Computed values

formula  symmetry  system  method  remark  substitutional energy [eV]
rhombohedral As8Se3  R-3m  S_Se (6-fold site), 1/12 substitution  rVV10  -  -0.20
tetragonal Al3B2Ru4  P4/mmm  Ge_Al (next to 2 Al, 4 B and 8 Ru), 1/12 substitution  MS-PBEl  doubtful: it includes the strain energy of another functional's geometry  2.22